First-principles data

We ran SevenNet-0 (machine-learned potential) on a neutral Au vacancy (next to 4 Ag and 8 Au) in tetragonal Ag<sub>3</sub>Au<sub>5</sub> (I4/mmm, no. 139) (Au-rich case, periodic cell with 32 atoms) and found that its formation energy is 0.60 eV.

When trigonal HfWC (P3m1, no. 156) is calculated with DFT-PBE (remark: doubtful: it includes the strain energy of another functional's geometry), the formation energy is -0.44 eV per atom.

We ran rev-vdW-DF2 on a (010) slab of orthorhombic YIn<sub>2</sub>N<sub>3</sub> (Immm, no. 71) (4.8 Å thick) and found that its surface energy is 1.03 J/m².

When a (11-20) slab of hexagonal TaWN<sub>2</sub> (P-6m2, no. 187) (7.3 Å thick) is calculated with DFT-PBE, the calculated band gap is 0.00 eV.

We ran RPBE+U on orthorhombic gadolinium scandium oxide (Pnma, no. 62) and found that its largest spin moment on one atom is 6.836 μB.

We ran DFT (LDA) on a P substitutional on C (next to 3 Si and 1 Sn) in monoclinic SnSi<sub>3</sub>C<sub>2</sub>Ge<sub>2</sub> (Pm, no. 6) (12.5% P doping) and found that its density of states within about 0.4 eV of the Fermi level is 0.106 states/eV per atom.

When BaAl4 (I4/mmm) (under +1.5% of biaxial strain in the (001) plane) is calculated with DFT (LDA), the lattice constant a is 4.544 Å and the lattice constant c is 11.03 Å. When unstrained BaAl4 (BaAl4 type, I4/mmm) is measured, a = 4.57, c = 11.25 Å.

We ran HSE06@PBE on the (11-20) surface of wurtzite SnC (P63mc) (7.1 Å film, hydrogen-capped) and found that its ionization potential is 5.25 eV.

We ran PET-OMAD-S (machine-learned potential) on a (11-20) slab of trigonal CdHgSSe (P3m1, no. 156) (4.3 Å thick) and found that its surface energy is 0.22 J/m².

We ran PW91 on monoclinic Be<sub>2</sub>Cd<sub>4</sub>ZnHgSe<sub>8</sub> (Cm, no. 8) and found that its mean electron effective mass is 0.09 electron masses.

When a (110) slab of cubic strontium difluoride (Fm-3m, no. 225) (14.3 Å thick) is calculated with DFT-PBEsol, the surface energy is 0.58 J/m². Measurements on SrF2 (fluorite, Fm-3m) find a surface energy of 0.356 J/m² (controlled cleavage).

When a (11-20) slab of rhombohedral GeSnSTe (R3m, no. 160) (8.3 Å thick) is calculated with DFT-PBE, the surface energy is 0.16 J/m².

We ran DFT-PBEsol on a Pb substitutional on Li in rhombohedral lithium metavanadate (R-3, no. 148) (12.5% Pb doping) and found that its net spin moment of the cell is 0.999 μB and its largest spin moment on one atom is 0.555 μB.

We ran DFT-PBE on a S substitutional on O (4-fold site) in m-zirconium oxide (on 1 of 16 sublattice sites) and found that its lattice constant a is 5.287 Å, its lattice constant b is 5.287 Å, its lattice constant c is 5.600 Å, its mean distance from the doped site to its 4 nearest neighbours is 2.584 Å and its change in volume per atom is 4.395 %.

When F substituting for C in a sheet of C (1 in 32) is calculated with DFT-PBE (remark: doubtful), the work function is 4.84 eV.

When a (100) slab of orthorhombic Y<sub>2</sub>Ni<sub>2</sub>Ge (Immm, no. 71) (4.1 Å thick) is calculated with DFT-r2SCAN, the work function is 3.24 eV.

When a neutral Sr vacancy in cubic SrPt<sub>2</sub> (Fd-3m, no. 227) (cell size N<sub>atoms</sub> = 24) is calculated with TPSS, the density of states within about 0.4 eV of the Fermi level is 0.509 states/eV per atom.

When antifluorite dicalcium germanide is calculated with DFT-HSE06, the calculated widest gap near the Fermi level is 1.071 eV and the calculated gap between filled and empty levels is 1.071 eV.

When the (10-10) surface of L11 NiCu (R-3m) (4.3 Å film) is calculated with DFT-PBEsol, the work function is 4.95 eV.

We ran DFT-PBE on tetragonal Li<sub>4</sub>BaSe<sub>2</sub>I<sub>2</sub> (P4/mmm, no. 123) and found that its bulk modulus is 22 GPa.

We ran DFT-PBEsol on Ga2Al6SiN7 (Fmm2) (close pair) and found that its shortest distance between the two Si atoms is 2.421 Å.

We ran DFT-PBE on a (11-20) slab of hexagonal TiIn (P-6m2, no. 187) (4.6 Å thick) and found that its work function is 3.90 eV.

When monoclinic Mg<sub>2</sub>CdHg<sub>3</sub>Te<sub>6</sub> (C2, no. 5) is calculated with PET-MAD-S 1.6+D3(BJ) (machine-learned potential), the volume is 34.2 Å³ per atom.

When tetragonal Ti<sub>5</sub>C<sub>2</sub>N<sub>3</sub> (I4/mmm, no. 139) is calculated with DFT-PBE, the density of states within about 0.4 eV of the Fermi level is 0.347 states/eV per atom.